Computed values

formula  space group  case  method  result
B2 RuTi  Pm-3m  -  WC  density of states within about 0.2 eV of the Fermi level 0.254 states/eV per atom; mean Fermi velocity 7.331 10⁵ m/s
monoclinic Au2Ni3Sn2  #12  +1.5% [001] uniaxial strain, lateral dimensions fixed  PBE  density of states within about 0.2 eV of the Fermi level 0.667 states/eV per atom; energy relative to the unstrained cell 1.656 meV/atom; uniaxial stress, positive in tension 2.284 GPa